DFT results

- GaS₃Sb (R3c): DD-r²SCANH computed E_g 1.2 eV